First-principles data

orthorhombic La4Ge7(110) slab in #20 by RPBE => energy of nitrogen adsorption with the revised Perdew–Burke–Ernzerhof (RPBE) functional -0.57 eV
HoNiGe3 in Cmmm, (131) surface by RPBE => energy of nitrogen adsorption with the revised Perdew–Burke–Ernzerhof (RPBE) functional 0.18 eV
orthorhombic FeB2 (iron diboride) in #62 by RPBE => energy of nitrogen adsorption with the revised Perdew–Burke–Ernzerhof (RPBE) functional -0.19 eV
tetragonal Ba9In4H(100) slab in #87 by RPBE (remark: relaxed again to a volume 10% larger than its try's) => energy of nitrogen adsorption with the revised Perdew–Burke–Ernzerhof (RPBE) functional -0.68 eV